First-principles data

We ran r²SCAN+rVV10 on w-AlN:B with B at 16.7% of cation sites ((0001) film, ε_xx = ε_yy = -3%, single SQS cell (Al40B8N48), lowest unconstrained switching pathway found, 48 f.u. switched) and found that its volume per cation site (at the transition state) is 18.89 Å³, its c/a ratio (at the transition state) is 1.739 and its calculated band gap (at the transition state) is 4.4 eV.
When the reaction [C2H3O2]* + Ru(EtCp)(NC4H4) → EtCp* + [C2H3O2]Ru(NC4H4) (Ru(EtCp)(NC4H4) = (ethylcyclopentadienyl)(pyrrolyl)ruthenium) at a full inhibitor layer of acetic acid (bound by AcOH + NH2* → C2H3O2* + NH3; 4.3 per nm²), less one molecule per cell, on a-Si3N4 with 4.3 NH2/nm² and 4.3 NH/nm² (in-plane cell area 1.16 nm²) is calculated with HSE06-D3(BJ)//r²SCAN+rVV10 (remark: not checked against measurements; from a constrained structure, not a true saddle; its edge-sharing tetrahedra may be unusually reactive; one patch of a glass that a learned potential made; the slab has a lower form), the transition-state energy (relative to the separated reactants) is 4.29 eV and the activation barrier (from the adsorbed state) is 5.35 eV.
We ran HSE06 + transition-state theory with r²SCAN prefactors on interstitial H in amorphous In-W oxide (In:W = 14:1) (156-atom sample no. 1) (remark: a learned potential made the glass; the activation energy is too high, to judge by measurements) and found that its log10 of the defect's diffusivity in cm²/s (charge +1, at 100 °C) is -19.1, its log10 of the defect's diffusivity in cm²/s (charge +1, at 200 °C) is -15.4, its log10 of the defect's diffusivity in cm²/s (charge +1, at 300 °C) is -13.1 and its log10 of the defect's diffusivity in cm²/s (charge +1, at 400 °C) is -11.4.
We ran LAK on r²SCAN geometries on an O atom (bonded to 3 In; 3.56 Å from the defect) at an O vacancy (charge +2; the missing O was bonded to 1 In, 1 Ga and 2 Zn; nearest metals In at 2.3 Å, Zn at 2.4 Å, Zn at 2.5 Å, Ga at 2.8 Å and Zn at 3.4 Å) in low-density a-InGaZnO4 (ρ = 5.24 g/cm³) (remark: such values missed their lab check; a learned potential made the glass) and found that its quadrupole coupling C_Q of ¹⁷O is 6.07 MHz.
We ran r²SCAN+rVV10 on the reaction Mo(NtBu)2(NMe2)2 → Mo(NtBu)(NMe2)2* + NtBu* (Mo(NtBu)2(NMe2)2 = bis(tert-butylimido)bis(dimethylamido)molybdenum) on bare Mo(110) (1.54 nm² cell) (remark: not checked against measurements) and found that its reaction energy (from the separated reactants to the adsorbed products) is -6.19 eV.
When the reaction Sc(MeCp)3* → Sc(cyclo[C(CH2)CHCHCHCH])(MeCp)2* + H* on Al/Sc-terminated Al3Sc(111) is calculated with optB88-vdW//rev-vdW-DF2 (remark: the same calculation in rev-vdW-DF2 missed its lab check), the activation barrier from the adsorbed reactant is 1.23 eV and the energy of the transition state relative to the gas-phase reactant is -0.48 eV.
We ran r²SCAN ΔSCF on r²SCAN+rVV10 geometries on a C atom (in CO; bonded to O, and to Ir of the surface; one of 2 alike) of reacted CoCp(CO)2 (split into C5H5Co (on Ir) and 2 × CO (on Ir)) on adsorbate-free Ir(111) (adsorbate coverage of 0.98 per nm²) (remark: its lab check passed, but had no case like this; other products may be lower) and found that its core-level C 1s binding energy (from the Fermi level, calibrated to one measured line) is 286.19 eV.
When N2O(ads) on clean Rh(111) (intact molecule, surface coverage 1.01 nm^-2) is calculated with vdW-DF2 (remark: the same calculation in r2SCAN+rVV10 missed its lab check; at best metastable, as a reacted form is lower in r2SCAN+rVV10), the adsorption energy (negative if bound) is -0.02 eV.
We ran HSE06 on an O vacancy in amorphous In-Ga-Zn oxide (In:Ga:Zn = 2:1:2) (161-atom sample no. 5) (remark: a learned potential made the glass; not checked against measurements; the RPA puts such levels lower in energy; corrected for the glass's own relaxation) and found that its transition level below conduction band (+2/0, between each charge's most stable site) is -0.34 eV.
We ran ωB97M-V//r²SCAN+rVV10 on the reaction MoF6 → MoF5* + F* (with one of the surface's O pulled off it and onto the Mo in the product's settled form) on a-Ta2O5 with a surface OH coverage of 4.7 per nm² (in-plane cell area 1.27 nm²) (remark: not checked against measurements; one patch of a glass that a learned potential made; the slab has a lower form) and found that its reaction energy (from the separated reactants to the adsorbed products, with the surface annealed) is -2.08 eV.
We ran r²SCAN+rVV10 on a gain peak (mostly the P-H stretch of PH2 bonded to Si) in the infrared difference spectrum (after less before, reacting groups only, field normal to the surface, 20 cm-1 line width) of the step PH3(g) → PH2* + H* (at the two atoms of one dimer (bare Si and bare C)) on bare Si(001) slab with the (2×1) reconstruction (2.4 nm² per periodic cell) (remark: the product may have lower forms) and found that its harmonic wavenumber is 2343 cm-1.
We ran harmonic transition-state theory on r²SCAN+rVV10//rev-vdW-DF2 on MoCl* → Mo* + Cl* on hexagonal MoSi2(10-11) (Si-terminated) (remark: the same calculation in rev-vdW-DF2 missed its lab check on barriers) and found that its log10 of the forward rate constant in s⁻¹ (200 °C) is -1.9, its log10 of the forward rate constant in s⁻¹ (300 °C) is 0.6, its log10 of the forward rate constant in s⁻¹ (400 °C) is 2.3 and its log10 of the backward rate constant in s⁻¹ (300 °C, per site at unit coverages) is 9.1.
When an In atom (bonded to 6 O at 2.11 to 2.37 Å) (the lower in coupling of 2 such) in In2O3 (amorphous) (pristine, quenched model 3) is calculated with r2SCAN (remark: such values missed their lab check, which had only other elements; a learned potential made the glass), the quadrupole coupling C_Q of ¹¹⁵In is -210 MHz and the field-gradient asymmetry η is 0.81.
We ran transition-state theory on r²SCAN+rVV10 with PBEsol's prefactor on a single molybdenum adatom at a close-packed step of Ta(110) (remark: this method missed its lab check on barriers; the program warned about an electronic state; the slab's magnetism may be an artefact) and found that its rate per path of hopping on the terrace (25 °C) is 660 s⁻¹, its rate per path of hopping on the terrace (100 °C) is 55000 s⁻¹, its rate per path of hopping on the terrace (250 °C) is 8.3e+06 s⁻¹ and its rate per path of hopping on the terrace (400 °C) is 1.4e+08 s⁻¹.
When the reaction MoCl5 → MoCl4* + Cl* at a full inhibitor layer of trimethoxy(propyl)silane (bound by Si(nPr)(OMe)3 → SiC6H15O3* + ½ H2; 1.9 per nm²), less one molecule per cell, on clean ruthenium (0001) surface (in-plane cell area 1.57 nm²) is calculated with r²SCAN+rVV10, the Bader charge of the reacting Ru atom at the transition state is 0.10 e, the Bader charge of the reacting Mo atom at the transition state is 1.40 e and the Bader charge of the reacting Cl atom at the transition state is -0.55 e.
When the H-F pair (H_i–F_O) in α-Al2O3 [R-3c] (spin-1/2 center with charge -1 and roughly C1 symmetry) is calculated with PBEsol on HSE06 geometries (remark: this charge is never the stable one), the net spin on all the Al atoms is 0.50 electrons, the net spin on all the F atoms is 0.07 electrons, the net spin on all the H atoms is 0.14 electrons and the net spin on all the O atoms is 0.30 electrons.
We ran r²SCAN+rVV10 on 3-atom Mo cluster on α-SiO2(101) (cristobalite) with a surface F density of 4.9 nm⁻² (without surface reaction) (remark: this method missed its lab check; rests on an intact structure that is metastable against reacting with the surface; the flat form isn't level) and found that its energy of the heaped or upright form less the flat-lying form is 0.93 eV.
When an O atom (bonded to 1 In and 3 Zn; 2.99 Å from the defect) at an O vacancy holding one H (charge -1; as H on metal; the missing O was bonded to 1 In, 1 Ga and 1 Zn; nearest metals Zn at 1.9 Å, In at 2.2 Å, Ga at 2.4 Å, Ga at 3.0 Å and Ga at 3.4 Å) in amorphous 2:1:1 indium-gallium-zinc oxide is calculated with LAK on r²SCAN geometries (remark: such values missed their lab check; a learned potential made the glass; metals trap two of the electrons, and in HSE06 such forms are almost never as stable as charge +1; includes a lasting rearrangement of the glass), the quadrupole coupling C_Q of ¹⁷O is -2.36 MHz.
We ran B3LYP-D4/C-PCM on the reaction of the OH⁻ anion with Sc(OH)F(H2O)–OSc(OH)2(H2O) (model compound for Sc2O3) that cleaves the Sc–O linkage in water (extra explicit H2O: 3, etchant: 1 mol/L, reaction type: hydrolysis) (remark: this method missed its lab check; the metal has fewer neighbors than in many solids, so may react far more easily than its film; the metal may hold too few waters; ωB97M-V's barriers on metals are below measured ones; forms with a further bridge, which can be much lower, were left out) and found that its Gibbs energy rise at 25 °C (between the two points that set ωB97M-V's barrier) is 39.2 kJ/mol.
When a Pt atom occupying a Cu lattice site (Pt_Cu) in CuAl2 [I4/mcm] is calculated with r²SCAN + defect scattering theory (remark: not checked against measurements), the residual resistivity in the dilute limit (averaged over directions) is 2.22 μΩ cm per at.%, the residual resistivity in the dilute limit (along a) is 2.24 μΩ cm per at.% and the residual resistivity in the dilute limit (along c) is 2.18 μΩ cm per at.%.
When atomic H adsorbed on Ru/Si-terminated CsCl-type RuSi(110) precovered with 1.2 dmbd per nm² (1.7 nm² cell, dmbd: 2,3-dimethylbutadiene) is calculated with rev-vdW-DF2, the net Bader charge on the adsorbate is -0.20 e, the work function change on adsorption is -0.01 eV and the highest harmonic wavenumber of the adsorbate is 1818 cm-1.
We ran transition-state theory with Eckart tunneling on PW6B95-D3(BJ)//ωB97X-D3(BJ) on the gas-phase reaction Ni(CH2CHCH2)2 + CH3OH → Ni(CH2CHCH2)(CH3O) + CH3CHCH2 (remark: the same calculation in ωB97M-V missed its lab check on rates; part of the path wasn't followed, so the barrier may be higher) and found that its log10 of the rate constant in cm³ molecule⁻¹ s⁻¹ (100 °C, high-pressure limit) is -21.8, its log10 of the rate constant in cm³ molecule⁻¹ s⁻¹ (200 °C, high-pressure limit) is -20.1, its log10 of the rate constant in cm³ molecule⁻¹ s⁻¹ (300 °C, high-pressure limit) is -19.0 and its log10 of the rate constant in cm³ molecule⁻¹ s⁻¹ (400 °C, high-pressure limit) is -18.2.
When gaseous GeH(OH)⁻ (doublet, anion of: hydrido(hydroxo)germanium) is calculated with ωB97X-D3(BJ), the Hirshfeld charge on the Ge atom is -0.46 e, the Hirshfeld charge on the lone H on the central Ge is -0.20 e, the Hirshfeld charge on the hydroxo ligand is -0.35 e, the Hirshfeld spin population on the Ge atom is 0.88, the Hirshfeld spin population on the lone H on the central Ge is 0.04 and the Hirshfeld spin population on the hydroxo ligand is 0.08.
When monolayer GeSe in the SnS structure (at -2% strain along the armchair axis with the other axis held, uniform polarization reversal at fixed lattice) is calculated with HSE06 on r²SCAN+rVV10 geometries (remark: not checked against measurements; not at this method's own saddle), the switching barrier is 303.81 meV per 4-atom cell.